crystal, symmetry, system, theory, surface energy [J/m²]
cubic scandium gallium oxide (Sc6Ga2O), Fm-3m, (311) face, r2SCAN+rVV10, 1.5